{"formula": "bixbyite yttrium oxide", "case": "vanadium interstitial migration, path: the lowest for long-range travel, charge +2", "xc": "r²SCAN", "remark": "not checked against measurements", "migration barrier Em [eV]": 2.41, "volume of migration, defined as +∂Em/∂p [Å^3]": 5.0}
{"formula": "MoP (molybdenum phosphide)", "sg": "P-6m2", "case": "beryllium interstitial migration", "xc": "PBEsol on r²SCAN geometries", "remark": "not checked against measurements", "energy barrier for migration parallel to [001] [eV]": 1.95, "upper limit on the migration energy for diffusion in all three dimensions [eV]": 3.35, "solution energy at the highest saddle point, relative to bulk Be [eV]": 3.23}
{"formula": "TaB2 (tantalum diboride)", "sg": "P6/mmm", "case": "vacancy-assisted manganese migration, substitutional on the Ta site, paired with V_Ta", "xc": "RPBE on r²SCAN geometries", "remark": "not checked against measurements; an upper bound; activation energies built on it missed their lab check", "Em in the (001) plane [eV]": 4.92, "upper limit on the migration energy for diffusion in all three dimensions [eV]": 6.86, "highest saddle-point energy for solute jumps, relative to the most stable solute–vacancy pair [eV]": 1.76}
{"formula": "Ta4N3", "sg": "I4/mmm", "case": "copper interstitial migration, vacancy-ordered rock-salt structure", "xc": "PBEsol on r²SCAN geometries", "remark": "not checked against measurements; a lower path may be missing", "Em in the (001) plane [eV]": 4.46, "upper limit on the migration energy for diffusion in all three dimensions [eV]": 4.77, "solution energy at the highest saddle point, relative to bulk Cu [eV]": 7.65}
{"formula": "Ti2AlC", "sg": "P6_3/mmc", "case": "vacancy-assisted palladium migration, substitutional on the Al site, paired with V_Al", "xc": "r²SCAN", "remark": "not checked against measurements; activation energies built on it missed their lab check", "Em in the (001) plane [eV]": 0.89, "highest saddle-point energy for solute jumps, relative to the most stable solute–vacancy pair [eV]": 0.23}
{"formula": "TiSi", "sg": "Pnma", "case": "Au migration by the vacancy mechanism, on Si's site, paired with a vacancy of Si, axes b < c < a", "xc": "PBEsol on r²SCAN geometries", "remark": "not checked against measurements; activation energies built on it missed their lab check", "energy barrier for migration parallel to [100] [eV]": 3.04, "upper limit on the migration energy for diffusion in all three dimensions [eV]": 3.16, "highest saddle-point energy for solute jumps, relative to the most stable solute–vacancy pair [eV]": 2.58}
{"formula": "Nb4N3", "sg": "I4/mmm", "case": "Mg migration by the interstitial mechanism", "xc": "RPBE on r²SCAN geometries", "remark": "not checked against measurements", "Em in the (001) plane [eV]": 2.36, "migration barrier in all three dimensions [eV]": 2.91, "solution energy at the highest saddle point, relative to bulk Mg [eV]": 8.99}
{"formula": "Ni3Si", "sg": "Pm-3m", "case": "Ir migration by the interstitial mechanism", "xc": "PBEsol on r²SCAN geometries", "remark": "not checked against measurements", "Em in the (100) plane [eV]": 1.38, "migration barrier in all three dimensions [eV]": 1.46, "solution energy at the highest saddle point, relative to bulk Ir [eV]": 5.40}